{"formula": "adsorbate-free Ru (0001) facet", "case": "surface Ru atom (bonded to 9 Ru, and to Cl of the adsorbate; level with the adsorbate-free surface's top heavy atom; one of 3 alike) beside reacted BCl3 (split into BCl2 (on Ru) and Cl (on Ru)), θ = 0.99 nm⁻²", "xc": "r2SCAN+rVV10", "remark": "other products may be lower", "d_min(Ru–Ru) [Å]": 2.58, "maximum bond distance r_max(Ru–Ru) [Å]": 2.74, "Ru–Cl bond length to the adsorbate [Å]": 2.46}